In<sub>4</sub>Na<sub>3</sub>CsTe<sub>8</sub> (space group #49)
functional: r2SCAN+rVV10
bulk modulus: 22 GPa

Cd<sub>3</sub>MgSb<sub>8</sub>Si<sub>2</sub>Br<sub>16</sub> (space group #164)
functional: r2SCAN+rVV10
bulk modulus: 15 GPa

Si<sub>2</sub>P<sub>2</sub>H<sub>7</sub> (space group #2)
functional: DFT-r2SCAN
bulk modulus: 3 GPa

NdAgThTe4 (space group P2/m)
functional: r2SCAN+rVV10
bulk modulus: 27 GPa

NaBC (space group P63/mmc)
functional: DFT-r2SCAN
bulk modulus: 143 GPa

ScZn<sub>3</sub>N<sub>3</sub> (space group #194)
functional: DFT-r2SCAN
bulk modulus: 170 GPa

HfGaSe<sub>3</sub> (space group #160)
functional: r2SCAN+rVV10
bulk modulus: 39 GPa

Ir<sub>4</sub>Rh (space group #87)
functional: DFT-PBEsol
bulk modulus: 371 GPa

Fe<sub>16</sub>ZrHf<sub>3</sub>Sc<sub>4</sub> (space group #160)
functional: DFT-r2SCAN
bulk modulus: 136 GPa

GaZr<sub>2</sub>Si<sub>3</sub> (space group #38)
functional: DFT-r2SCAN
bulk modulus: 127 GPa

Ga4GeAs3 (space group P-43m)
functional: DFT-r2SCAN
bulk modulus: 68 GPa

Al<sub>4</sub>Sc<sub>6</sub>B<sub>9</sub> (space group #164)
functional: DFT-r2SCAN
bulk modulus: 142 GPa